Computed values

r²SCAN+rVV10 run on TiNb3O6(10-11) (R-3) on CuAlSe2(110) (I-42d) finished: ideal work of separation = 1.16 J/m^2, shortest interatomic distance across the interface = 1.78 Å, interface dipole = -1.21 eV
r²SCAN+rVV10 run on TiSi2(010) (Cmcm) on In4Se3(100) (Pnnm), coincidence cell 2 (remark: this method failed a lab check: work of separation) finished: ideal work of separation = 1.63 J/m^2
r²SCAN+rVV10 run on WSi2(001) (I4/mmm) on RuAl(110) (Pm-3m), coincidence cell 2 finished: ideal work of separation = 4.33 J/m^2, shortest interatomic distance across the interface = 2.25 Å, contact potential difference Φ(film) − Φ(substrate) = -0.212 eV
r²SCAN+rVV10 run on TaB(001) (Cmcm) on RbHoSe2(10-14) (R-3m) (remark: this method failed a lab check: work of separation) finished: ideal work of separation = 1.05 J/m^2
r²SCAN+rVV10 run on MgB9N(0001) (R-3m) on AlN(11-20) (P63mc) finished: ideal work of separation = 2.27 J/m^2, shortest interatomic distance across the interface = 1.54 Å, interface dipole = 0.592 eV
r²SCAN+rVV10 run on Tm(10-10) (P63/mmc) on PrNbO4(010) (C2/c) (remark: this method failed a lab check: work of separation) finished: ideal work of separation = 1.82 J/m^2
r²SCAN+rVV10 run on ZrCoBi(110) (F-43m) on Si(110) (Fd-3m) finished: ideal work of separation = 2.38 J/m^2, shortest interatomic distance across the interface = 2.26 Å, interface dipole = -1.33 eV
r²SCAN+rVV10 run on ZrOS(100) (P213) on BaTiO3(100) (P4mm), coincidence cell 2 finished: ideal work of separation = 2.21 J/m^2, shortest interatomic distance across the interface = 1.91 Å, interface dipole = -0.550 eV
r²SCAN+rVV10 run on Ag2ZnSnS4(001) (I-42m) on Sr4P2O(001) (I4/mmm) finished: ideal work of separation = 1.21 J/m^2, shortest interatomic distance across the interface = 2.39 Å, interface dipole = 0.810 eV
r²SCAN+rVV10 run on InGa3N4(010) (Cm) [wurtzite (11-20)] on AlP(110) (F-43m), coincidence cell 2 finished: ideal work of separation = 1.45 J/m^2, shortest interatomic distance across the interface = 1.73 Å, interface dipole = -0.896 eV
r²SCAN+rVV10 run on Ca2GeO4(101) (Pnma) on InSb(100) (F-43m) finished: ideal work of separation = 0.961 J/m^2, shortest interatomic distance across the interface = 2.09 Å, interface dipole = -2.04 eV
r²SCAN+rVV10 run on Rh2S3(100) (Pbcn) on BaSnO3(110) (Pm-3m), coincidence cell 2 finished: ideal work of separation = 1.26 J/m^2, shortest interatomic distance across the interface = 1.56 Å, interface dipole = 0.502 eV